Computed values

gaseous WF4Cl2⁻, doublet, anion of: dichlorotetrafluorotungsten by ωB97X-D3(BJ) => smallest F-W-F angle 87 degrees, largest F-W-F angle 179 degrees